First-principles data

Within DFT-r2SCAN, H_i in a-In-Sn-Zn-O (In:Sn:Zn = 4:1:1) (-1 charge state, H–Zn and H–In bond lengths 1.72 and 1.93 Å, shortest H···O distance 2.50 Å) (remark: a learned potential made the glass; this method's wavenumbers just missed their lab check) is found to have a highest harmonic wavenumber of H of 1420 cm-1 and a Bader charge on H of -0.45 e. Within DFT-r2SCAN, a single H trapped at an O vacancy in amorphous In–Sb–O with an In:Sb cation ratio of 5:1 (+1 charge state, H–Sb and H–In bond lengths 1.81 and 2.29 Å, shortest H···O distance 2.57 Å) (remark: a learned potential made the glass; this method's wavenumbers just missed their lab check) is found to have a highest harmonic wavenumber of H of 1498 cm-1 and a Bader charge on H of -0.45 e. a single H trapped at an O vacancy in amorphous In–Sn–O with an In:Sn cation ratio of 1:1 (+1 charge state, H–Sn and H–In bond lengths 1.88 and 2.01 Å, shortest H···O distance 2.73 Å) was studied in DFT-r2SCAN (remark: a learned potential made the glass; this method's wavenumbers just missed their lab check), where its highest harmonic wavenumber of H equals 1271 cm-1 and its Bader charge on H equals -0.46 e. Within DFT-r2SCAN, H at an interstitial site in amorphous In-Sc oxide (In:Sc = 5:1 at. ratio) (charge: -1, H–In bonds: 1.82 Å, 2.32 Å, 2.40 Å, H to nearest O: 2.49 Å) (remark: a learned potential made the glass; this method's wavenumbers just missed their lab check) is found to have a highest harmonic wavenumber of H of 1382 cm-1 and a Bader charge on H of -0.46 e. Within DFT-r2SCAN, H at an interstitial site in amorphous In-W oxide (In:W = 5:1 at. ratio) (charge: -1, H–In bonds: 1.80 Å and 2.09 Å, nearest O to H: 2.39 Å) (remark: a learned potential made the glass; this method's wavenumbers just missed their lab check) is found to have a highest harmonic wavenumber of H of 1657 cm-1 and a Bader charge on H of -0.46 e. Within DFT-r2SCAN, H_i in a-Ga-Sn-Zn-O (Ga:Sn:Zn = 1:2:4) (-1 charge state, H–Ga and H–Zn bond lengths 1.60 and 1.77 Å, shortest H···O distance 2.46 Å) (remark: a learned potential made the glass; this method's wavenumbers just missed their lab check) is found to have a highest harmonic wavenumber of H of 1817 cm-1 and a Bader charge on H of -0.42 e. Within DFT-r2SCAN, one H substituting for O in amorphous SnO2 (charge: +1, H–Sn bonds: 1.77 Å and 2.18 Å, nearest O to H: 2.38 Å) (remark: a learned potential made the glass; this method's wavenumbers just missed their lab check) is found to have a highest harmonic wavenumber of H of 1664 cm-1 and a Bader charge on H of -0.40 e. Within DFT-r2SCAN, a single H trapped at an O vacancy in amorphous In–Ta–O with an In:Ta cation ratio of 5:1 (+1 charge state, H–In and H–Ta bond lengths 1.87 and 1.94 Å, shortest H···O distance 2.31 Å) (remark: a learned potential made the glass; this method's wavenumbers just missed their lab check) is found to have a highest harmonic wavenumber of H of 1699 cm-1 and a Bader charge on H of -0.51 e.